DFT results

compound	symmetry	case	functional	electron work function [eV]
clinocervantite (SbO$_{2}$)	-	(110) face, film 10.1 angstroms in thickness	LAK	5.56
MoReS4	Pmma	sheet, 3 layers	PBE+D3(BJ)	4.39
monoclinic Ge2 Si2 Ti1 W1	C2	(100) face, film 6.2 angstroms in thickness	r2SCAN meta-GGA	4.43
orthorhombic Ag1 W3	Cmmm	(010) face, film 6.6 angstroms in thickness	r2SCAN+rVV10	4.86